{"compound": "CdGa₄P₄S", "space_group": "R3m", "method": "r2SCAN", "electron mass (in the ab plane) [m_e]": 0.23, "electron mass (along c) [m_e]": 0.72}
{"compound": "barium indium fluoride (Ba₂InF₇)", "space_group": "P2₁/c", "method": "r2SCAN", "electron mass (along b) [m_e]": 0.60, "electron mass (at 9° from a) [m_e]": 0.62, "electron mass (at 9° from the normal to the ab plane) [m_e]": 0.66}
{"compound": "francium tin oxide (Fr₂SnO₃)", "space_group": "Cmcm", "method": "r2SCAN", "electron mass (along c) [m_e]": 0.28, "electron mass (along a) [m_e]": 0.30, "electron mass (along b) [m_e]": 0.33}
{"compound": "lead ytterbium oxide (Pb₃Yb₄O₁₂)", "space_group": "P1̄", "method": "r2SCAN", "electron mass (at 24° from [111]) [m_e]": 43}
{"compound": "scandium vanadium iridium antimonide (ScVIr₂Sb₂)", "space_group": "Pmn2₁", "method": "r2SCAN", "electron mass (along a) [m_e]": 0.86, "electron mass (along c) [m_e]": 0.88, "electron mass (along b) [m_e]": 3.3}
{"compound": "lithium neptunium tin chloride (LiNpSn₂Cl₈)", "space_group": "P1̄", "method": "r²SCAN+rVV10", "electron mass (at 11° from [110]) [m_e]": 25}
{"compound": "Cs3NpSe4", "space_group": "Cmmm", "method": "r²SCAN+rVV10", "electron mass (along c) [m_e]": 2.7, "electron mass (along b) [m_e]": 6.6, "electron mass (along a) [m_e]": 17}
{"compound": "Tl3TbBi2Se6", "space_group": "C2/m", "method": "r²SCAN+rVV10", "electron mass (at 12° from [10−1]) [m_e]": 0.16, "electron mass (along b) [m_e]": 0.32, "electron mass (at 17° from [101]) [m_e]": 0.42}